DFT results

MgMoPd6 (#123) was studied in DFT-r2SCAN, where its total magnetic moment per atom equals 0.00 Bohr magnetons per atom. Within DFT-r2SCAN, Mn2Ni9Pd (P4/mmm) is found to have a total magnetic moment per atom of 1.16 Bohr magnetons per atom. Zr2FeP (#38) was studied in DFT-r2SCAN, where its total magnetic moment per atom equals 0.00 Bohr magnetons per atom. Na3Sc2USe6 (#12) was studied in DFT-r2SCAN, where its total magnetic moment per atom equals 0.25 Bohr magnetons per atom.